First-principles data

Q: What does mBEEF give for Pb substituting for Bi in Sc4BiS2 (P21/m) (1 in 4) (remark: doubtful: it includes the strain energy of another functional's geometry)?
A: The substitution energy is 0.3 eV.

Task: estimate the vdW-DF3-opt2 result for Hf3Ta4C7 (P1, #1).
Answer: density of states within about 0.4 eV of the Fermi level 0.265 states/eV per atom

Task: estimate the PBEsol+DMFT result for Cr on the Fe site (Cr_Fe) (next to 8 Fe and 4 Ni) in MnFe6Pt2Ni (P4mm, #99) (dopant: Cr, 16.7%).
Answer: largest lasting moment of a d shell in the paramagnet 2.324 μB and largest instantaneous moment of a d shell 2.658 μB

Task: estimate the HSE06 result for a neutral N vacancy in InGaNAs (Pmm2) (32-atom cell).
Answer: density of states within about 0.4 eV of the Fermi level 0.146 states/eV per atom

Q: What does MACE-MPA-0 (machine-learned potential) give for MgCu3O4 (Pm-3m, #221) (remark: doubtful: the cell and its end members may not have kept one structure)?
A: The energy of mixing from MgO and CuO in the Fm-3m structure is -20.29 meV/atom.

Q: What does GGA-PBEsol give for Ta6Ir5Ru3Al2 (I4mm, #107)?
A: The energy of formation is -0.6 eV/atom.

Task: estimate the WC result for the (1 1 0) surface plane of NbW2Mo (Fm-3m, #225) (d_slab = 11.2 Å) (remark: doubtful: it includes the strain energy of another functional's geometry).
Answer: surface energy 3.2 J/m2

Q: What does GGA-PBEsol give for Zr on the Ca site (Zr_Ca) in Ca2CuO3 (Immm, #71) (on 1 of 10 sublattice sites)?
A: The density of states within about 0.4 eV of the Fermi level is 0.216 states/eV per atom.

Q: What does MS1 give for the (1 0 0) surface plane of PbTe2 (I4/mcm, #140) (d_slab = 6.9 Å)?
A: The work function is 4.8 eV.

Task: estimate the r²SCAN result for Co2Cu5 (Immm, #71).
Answer: net moment 0.5 μB/atom

Task: estimate the WC result for a (101) film of Ag2In (about 8 Å thick ({610} on the underlying cubic axes), with Bi for the outermost In).
Answer: density of states within about 0.2 eV of the Fermi level 0.360 states/eV per atom

Q: What does GGA-PBEsol give for the (1 0 0) surface plane of epsilon1-Cu3Ge (Pmmn, #59) (d_slab = 8.3 Å)?
A: The surface energy is 1.1 J/m2.

Task: estimate the MACE-MPA-0 (machine-learned potential) result for Mn3CuFe6Al6 (C2).
Answer: transverse speed of sound in a polycrystal 3.181 km/s and elastic Debye temperature 461.9 K

Q: What does GGA-PBEsol give for the (11-20) surface plane of Ga4NP2As (P3m1, #156) (d_slab = 9.3 Å) (remark: doubtful: the cells may differ in a second way, such as a distortion that only some of them made, so their differences needn't come from the stated change)?
A: The ionization energy is 5.0 eV.

Task: estimate the GGA-PBEsol result for Zn on the Cu site (Zn_Cu) in KNa2Cu3P2 (R-3m, #166) (on 1 of 12 sublattice sites).
Answer: calculated widest gap near the Fermi level 0.411 eV and calculated gap between filled and empty levels 0.000 eV

Task: estimate the r²SCAN result for the (11-20) surface plane of Hf2CSe (R3m, #160) (d_slab = 6.8 Å).
Answer: mean distance to the nearest neighbour 2.293 Å, distance between the film's outermost nuclei 5.932 Å and shortest distance between two atoms 2.115 Å

Task: estimate the GGA-PBEsol result for a neutral vacant Se site (Vac_Se) (3-fold site) in Mn4CrSe8 (R-3m, #166) (26-atom supercell).
Answer: mean outward shift of the defect site's first shell of neighbours 0.247 Å and largest shift of a host atom 0.391 Å

Q: What does PBEsol+U give for MgVO3 (Cmcm, #63)?
A: The largest spin moment on one atom is 1.038 μB.

Q: What does LDA give for CuSbS3 (C2/m, #12)?
A: The volume is 21 Å³/atom.

Q: What does PET-OMat-S (machine-learned potential) give for Ru on the Sr site (Ru_Sr) (4-fold site) in SrHfO3 (Cmcm, #63) (on 1 of 8 sublattice sites)?
A: The substitution energy is 8.4 eV.

Task: estimate the LDA result for the (11-20) surface plane of SrAuAg2 (R3m, #160) (d_slab = 7.0 Å).
Answer: calculated band gap 0.0 eV

Q: What does r²SCAN give for the (0 1 0) surface plane of CuHgO2 (C2/m, #12) (d_slab = 6.0 Å)?
A: The surface energy is 1.4 J/m2.

Task: estimate the PBE0-1/3 result for In6Al3GaP10 (Pm, #6) (remark: doubtful: it includes the strain energy of another functional's geometry).
Answer: energy of mixing from In3Al2P5 and In3Ga2P5 in the R3m structure 0.124 meV/atom

Task: estimate the OFR2 result for H substituting for O (next to 2 As and 1 Ru) in RuAsO4 (I41md) (1 in 16).
Answer: density of states within about 0.4 eV of the Fermi level 0.389 states/eV per atom

Q: What does LDA give for the (1 0 0) surface plane of Ti2Pd2In (P4/mbm, #127) (d_slab = 14.7 Å)?
A: The calculated band gap is 0.0 eV.

Task: estimate the PET-OMAD-S (machine-learned potential) result for HfZr2CN2 (I4/mmm).
Answer: bulk modulus 237 GPa

Task: estimate the HSE06 result for Ti on the vanadium site (Ti_V) in VMo2CrN4 (P3m1, #156) (on 1 of 4 sublattice sites) (remark: doubtful: it includes the strain energy of another functional's geometry).
Answer: substitution energy -2.9 eV

Q: What does r²SCAN give for CaMg3F8 (Pm-3m, #221)?
A: The volume is 11 Å³/atom.

Q: What does r²SCAN give for Cd on the Si site (Cd_Si) in β1-Ni3Si (on 1 of 8 sublattice sites)?
A: The lattice constant a is 3.493 Å, the mean distance from the doped site to its 12 nearest neighbours is 2.563 Å and the change in volume per atom is 2.500 %.

Q: What does GGA-PBEsol give for the (1 1 0) surface plane of Ag8In3 (C2/m, #12) (d_slab = 11.2 Å)?
A: The calculated band gap is 0.0 eV.

Task: estimate the GGA-PBEsol result for the (10-10) surface of Y3AuAl3Ge2 (P-62m) (6.0 Å film).
Answer: work function 3.0 eV

Q: What does BEEF-vdW give for CaGe2P2 (C2/m, #12)?
A: The volume is 22 Å³/atom.